Calculated properties

formula	space group	theory	remark	alloy formation enthalpy from the F-43m parent compounds AlN and ScN [meV atom⁻¹]
ordered Sc0.75Al0.25N	P-43m, #215	LDA	doubtful: it includes the strain energy of another functional's geometry	72.78